Calculated properties

Crystal & System & Method & Remark & Result \\
\hline
aqueous-phase scission of the germanium–selenium bond in GeH2(OH)-SeGeH3 (a molecular model for GeSe) by HBr & 3 further explicit waters, etchant at 1 mol/L, its parts already together, direct path with no adduct & ωB97M-V/SMD//B3LYP-D4 & this method missed its lab check; the vibrations don't confirm a saddle & electronic energy of the transition state relative to the separated reactants (Ge-Br forms and Ge-Se breaks) 8.1 kJ/mol \\
wet-chemical oxidation of the Ge–Ge bond in the germanium model GeH(GeH3)2-GeH3 with aqueous H2O2 as the oxidant & 3 further explicit waters, etchant at 1 mol/L, one-step oxidation & ωB97M-V/SMD//B3LYP-D4 & this method missed its lab check & electronic energy of the transition state relative to the separated reactants (2 Ge-O bonds form, Ge-Ge breaks and O-O breaks) 120.0 kJ/mol \\